{"formula": "Mo (molybdenum)", "sg": "Im-3m, #229", "case": "diffusion of interstitial Cl", "xc": "PBEsol + harmonic transition-state theory on rescaled r²SCAN geometries and vibrations", "remark": "not checked against measurements; most of the impurity would be trapped at vacancies, so a measured diffusivity would be lower", "log10 diffusivity (m²/s, T = 100 °C)": -8.7, "log10 diffusivity (m²/s, T = 400 °C)": -8.0, "log10 diffusivity (m²/s, T = 800 °C)": -7.7, "diffusion Ea (local Arrhenius slope, 400 °C) [eV]": 0.11, "log₁₀[D₀/(m² s⁻¹)] at 400 °C": -7.2}